Calculated properties

According to DFT-r2SCAN, Hf8Cd2Al2N5 (P3m1) has a computed band gap of 0.00 eV.
At the DFT-HSE06 level, the thallium indium phosphide TlIn3P4 (P-43m, no. 215) shows a computed band gap of 0.91 eV.
According to r²SCAN+rVV10, Co4P3S (Pm, no. 6) has a density of 6.48 g/cm³, an energy above competing phases of 124 meV/atom, a cohesive energy of 4.63 eV/atom and a states at Fermi level of 0.31 per eV per atom.
At the DFT-r2SCAN level, Al2LiAsS2 (Cmc21, no. 36) shows a density of 2.64 g/cm³, an energy above competing phases of 26 meV/atom and a cohesive energy of 4.09 eV/atom.
According to r²SCANh, Ca10Ti9H4O26 (Pm) has a computed band gap of 3.14 eV.
According to DFT-r2SCAN, a He interstitial defect in Sc2Tc intermetallic (I4/mmm, no. 139) has a binding energy of one added He atom of -1.53 eV, a volume that one added He atom takes up of 6.4 Å³ and a change of the cell's net moment with one He atom added of 0.00 μB.
According to DFT-r2SCAN, the (112) surface of TaW4GeB2 (I4/mcm) has a surface energy of 2.71 J/m².
According to r²SCAN+rVV10, the silver gold scandium oxide AgAuSc2O4 (R-3m, no. 166) (remark: with spin-orbit coupling) has an energy above competing phases of 32 meV/atom.
According to DFT-HSE06, YMn11Ge11O36B (P1, no. 1) has a density of 4.79 g/cm³.
According to DFT-r2SCAN, the tantalum tin carbide Ta6SnC5 (P63/mmc, no. 194) has an energy of formation of -0.59 eV per atom.
At the NEVPT2 level, Zn2SiO4 (R-3) shows an energy of Co²⁺'s ⁴T1(F) band of 0.94 eV and an energy of Co²⁺'s ⁴T1(P) band of 2.53 eV.
At the G₀W₀@r²SCAN (with r²SCAN's spin-orbit coupling added) level, IrAsSe (Pmn21, no. 31) shows a computed least direct gap by G0W0 with spin-orbit coupling of 1.76 eV and a computed excess of the least direct gap over the band gap by G0W0 with spin-orbit coupling of 0.72 eV.
According to r²SCAN+rVV10, a (010)-oriented surface of calcium niobium selenide CaNb2Se4 (Pbcm, no. 57) has a surface energy of 0.89 J/m².
According to DFT-r2SCAN, HfCaGeO5 (C2/c, no. 15) has an energy of formation of -3.01 eV per atom.
At the DFT-PBEsol level, Y5Se2S5 (C2/m, no. 12) shows a density of 4.63 g/cm³, an energy above competing phases of 17 meV/atom and a states at Fermi level of 0.12 per eV per atom.
At the DFT-r2SCAN level, the rubidium scandium fluoride RbScF4 (Pmmn, no. 59) shows a net moment of 0.00 μB per atom.
At the DFT-HSE06 level, dibismuth tritelluride (P-31c, no. 163) shows a computed least direct gap of 1.20 eV. In experiments on Bi2Te3 (R-3m), the smallest direct gap is 0.18 eV.
According to DFT-r2SCAN, a (010)-oriented surface of HfIn intermetallic (Cmcm, no. 63) (slab: large) has an adsorption energy of F by r2SCAN of -1.22 eV.
According to DFT-r2SCAN, a (10-1)-oriented surface of Rb2SiBr4 (P21/m, no. 11) has an ionization potential of 5.66 eV.
According to DFT-r2SCAN, MnPt4 intermetallic (P2/m, no. 10) has a shear modulus of 79 GPa and a Young's modulus of 212 GPa.
At the DFT-r2SCAN level, a (010)-oriented surface of bismuth scandium oxide (Pnma, no. 62) (remark: may be polar) shows a surface energy of 1.35 J/m².
At the vdW-DF3-opt2 level, the lead tantalum sulfide Pb2TaS2 (P63/mmc, no. 194) shows a volume of 23.7 Å³ per atom.
At the DFT-r2SCAN level, the erbium hafnium nitride ErHfN2 (R-3m, no. 166) shows a bulk modulus of 233 GPa.
According to DFT-r2SCAN, O-form phosphoric anhydride has a density of 2.66 g/cm³, an energy above competing phases of 7 meV/atom and a cohesive energy of 5.11 eV/atom. Measurements on it find a density of 2.72 g/cm³ (O-form, orthorhombic). Measurements on P4O10 (amorphous) find a cohesive energy of 1626.8 kcal/mol (atomization enthalpy at 298 K, thermochemical enthalpies).